KTl3F6 (I4/m) by r2SCAN shifted to the HSE06 gap -> real part of the refractive index at 589 nm with the electric field perpendicular to c 1.74, index of refraction for c-polarized light (589 nm) 1.75
V3Mo2Ru (P4/mmm, no. 123) by DFT (r2SCAN) -> minimum V–Mo interatomic distance 2.62 angstrom, minimum V–Ru interatomic distance 2.62 angstrom
NaLiAs2S4 (P1) by DFT (r2SCAN) -> volume per atom 22 Å3/atom
cubic KY3F10 by DFT (r2SCAN) -> electron DOS effective mass 1.1 mₑ, effective density of states for electrons at room temperature 3e+19 cm⁻³, energy separation between the two lowest conduction bands 0.93 eV, effective mass (holes) 19 mₑ, m*_DOS,h 23 mₑ, effective DOS N_v (T = 300 K) 2.7e+21 cm⁻³